amorphous HfO2 with 6.7 F per nm², reaction [C4H9S]* + MoO2Cl2 → Cl* + [C4H9S]MoO2Cl at a full inhibitor layer of butanethiol (bound by BuSH + F* → C4H9S* + HF; 4.2 per nm²), 1.19 nm² cell, gas at 10 Pa by transition-state theory on HSE06-D3(BJ)//r²SCAN+rVV10 (remark: not checked against measurements; an unconfirmed saddle; one patch of a glass that a learned potential made; the slab has a lower form; with estimated vibrations) => Arrhenius Ea of the reaction from the adsorbed state at 400 °C 0.31 eV, log10 of the first-order rate constant for reaction of the adsorbed species, in s⁻¹, at 400 °C 10.9, log kb (base 10, backward reaction, s⁻¹) at 400 °C 12.1, log10 of the reactive sticking probability at 400 °C -2.0